DFT results

With DFT-r2SCAN, we obtain for cadmium magnesium oxide (Cd3Mg4O7) [Imm2] (+1% strain applied along the [010] axis) a volume of 13.6 Å³ per atom.
With DFT-PBEsol, we obtain for high quartz (silica) (+3% strain applied along the [1-100] axis) a mean transverse strain of -0.991 %.